In$_4$Se$_3$S, substitutional arsenic on the selenium site (site 3 of 3) in a sheet, 1 of 12 replaced by r²SCAN -> substitutional energy 1.89 eV
Be$_2$SeTe (P$\bar{4}$m2), neutral oxygen in an interstitial position, supercell size: 32 atoms by r²SCAN -> largest host-atom relaxation distance 0.779 Å
Y$_3$Ge$_2$Si$_2$ (C2/m), (001) facet, 13.4 Å thick film by HSE -> calculated electronic band gap 0.00 eV
Tl$_3$PO$_4$ (P6$_3$) by HSE -> unit cell dimension a 8.808 Å, lattice parameter c 5.132 Å, density ρ 6.821 g/cm^3, average nearest-neighbor distance 1.907 Å, average distance between P and its 4 nearest neighbours 1.544 Å [measured: a = 8.355, c = 5.112 Å (hexagonal)]